DFT results

formula; space group; system; method; remark; result
Al2PSb; R3m; Ge atom occupying a Sb lattice site (Ge_Sb) (site 2 of 2), 1 in 8; hybrid DFT (HSE06); doubtful; "calculated widest band gap in the vicinity of the Fermi level 0.726 eV; net spin magnetisation per cell 0.000 μB; maximum local spin moment 0.000 μB"
TaSi6C7; R3m; -; PET-OMAD-S (machine-learned potential); -; K0 209 GPa
Ta2Mo2S5Se3; P3m1; -; HSE06+D3(BJ); -; DOS within ~0.4 eV of EF 0.302 states/eV per atom
CsKS; P4/nmm; (100) slab, 12.6 Å film; hybrid DFT (HSE06); -; calculated Eg (direct) 2.436 eV